Computed values

compound & symmetry & method & remark & result \\
\hline
K2AlInTe4 & I-42m, no. 121 & DFT-LDA & - & directional harmonic mean hole mass ⟨1/mh*⟩⁻¹ 0.626 m_0; polycrystalline shear modulus in the Voigt-Reuss-Hill approximation 14.80 GPa; Hill Young's modulus EH 36.88 GPa; elastic tensor component C11 39.14 GPa; elastic tensor component C12 15.94 GPa \\
Ca5STe4 & I-4m2 & DFT (PBEsol) & doubtful & directional harmonic mean hole mass ⟨1/mh*⟩⁻¹ 2.299 m_0 \\
CdPb3Te4 & Pmm2, no. 25 & v2-sregTM & - & directional harmonic mean hole mass ⟨1/mh*⟩⁻¹ 0.131 m_0 \\
Ba2CdIn2O6 & C2/m & DFT (PBEsol) & doubtful & directional harmonic mean hole mass ⟨1/mh*⟩⁻¹ 2.673 m_0 \\
Ag2S3Mo3O16 & C2, no. 5 & DFT (PBEsol) & doubtful & directional harmonic mean hole mass ⟨1/mh*⟩⁻¹ 4.143 m_0 \\
BaSb2O6 & C2/m, no. 12 & r2SCAN meta-GGA & doubtful & directional harmonic mean hole mass ⟨1/mh*⟩⁻¹ 2.662 m_0 \\
Na4BaSr3As4 & P-43m, no. 215 & HSE06 hybrid DFT & doubtful & directional harmonic mean hole mass ⟨1/mh*⟩⁻¹ 1.506 m_0 \\
Na2HfZr3N6 & Cm & SOGGA & doubtful & directional harmonic mean hole mass ⟨1/mh*⟩⁻¹ 0.471 m_0 \\